First-principles data

1. MnZn2N3 (Cmc21), (100) surface, 14.1 Å film: r2SCAN+rVV10 (remark: not the ground state) electron affinity 4.4 eV
2. NaLiBe$_{2}$P$_{2}$ (P$\bar{3}$m1), (11$\bar{2}$0) facet, d$_{slab}$ = 5.5 Å: MS1 electron affinity 3.0 eV
3. Al$_{2}$PAs (Pmn2$_{1}$), (100) facet, d$_{slab}$ = 3.9 Å: HSE electron affinity 3.5 eV
4. CdSnO$_{3}$ (cadmium metastannate) (R3c), (11$\bar{2}$0) facet, d$_{slab}$ = 5.5 Å: GGA-PBEsol electron affinity 5.4 eV
5. SrPdTe (I4$_{1}$md), (110) facet, d$_{slab}$ = 14.1 Å: GGA-PBEsol electron affinity 3.3 eV
6. MgAgP (F$\bar{4}$3m), (110) facet, d$_{slab}$ = 8.6 Å: HSE electron affinity 3.6 eV
7. La3NPBi (P21/m), (010) surface, 4.3 Å film: vdW-DF-cx electron affinity 2.4 eV
8. MgCd$_{2}$ZnS$_{4}$ (R3m), (11$\bar{2}$0) facet, d$_{slab}$ = 10.0 Å: HSE electron affinity 3.6 eV
9. Zn$_{4}$O$_{3}$S (I$\bar{4}$2m), (100) facet, d$_{slab}$ = 9.6 Å: r²SCAN electron affinity 4.3 eV
10. FeSbSe (P2$_{1}$/c), (010) facet, d$_{slab}$ = 12.1 Å: GGA-PBEsol electron affinity 4.6 eV
11. La$_{5}$PAs$_{4}$ (Immm), (100) facet, d$_{slab}$ = 8.6 Å: HSE03+SOC (remark: doubtful: this k-mesh is coarse for a metal) electron affinity 3.2 eV
12. VGeSb (P4/nmm), (100) facet, d$_{slab}$ = 3.6 Å: r2SCAN+SOC electron affinity 4.3 eV
13. Ga$_{4}$AlP$_{3}$Sb$_{2}$ (Cm), (010) facet, d$_{slab}$ = 8.1 Å: LDA electron affinity 4.2 eV
14. Ba2HfO4 (I4/mmm), (001) surface, 20.0 Å film: HSE06@PBE (remark: doubtful: the cell, or its vacuum, may be too small for this result) electron affinity 0.8 eV
15. Hf$_{2}$Sn$_{2}$PtSe$_{10}$, 2D slab: r²SCAN electron affinity 4.9 eV
16. FrAt (francium astatide) (Pm$\bar{3}$m), (110) facet, d$_{slab}$ = 13.2 Å: GGA-PBEsol electron affinity 2.3 eV
17. AgMnO$_{4}$ (silver permanganate) (P2$_{1}$/c), (010) facet, d$_{slab}$ = 4.2 Å: HSE electron affinity 5.0 eV
18. GeSiN$_{2}$O (Cc), (010) facet, d$_{slab}$ = 5.6 Å: GGA-PBEsol electron affinity 4.4 eV
19. PtSn$_{2}$Nb$_{2}$S$_{10}$ (Cm), 2D slab, layer count 2: rVV10 (remark: doubtful) electron affinity 5.9 eV
20. SrLa2S2F4 (I4/mmm), (100) surface, 4.0 Å film: r2SCAN+SOC electron affinity 2.0 eV
21. K$_{2}$SCl$_{4}$Br$_{2}$ (I4/m), (101) facet, d$_{slab}$ = 5.7 Å: MS1 electron affinity 4.0 eV
22. RbNaPb$_{2}$As$_{2}$ (P3m1), (11$\bar{2}$0) facet, d$_{slab}$ = 8.5 Å: r²SCAN electron affinity 3.0 eV
23. LiBaGaP2 (C2/m), (100) surface, 5.4 Å film: r²SCAN electron affinity 2.5 eV
24. Ba$_{2}$SrS$_{3}$ (P$\bar{3}$m1), (10$\bar{1}$0) facet, d$_{slab}$ = 7.6 Å: GGA-PBEsol electron affinity 2.6 eV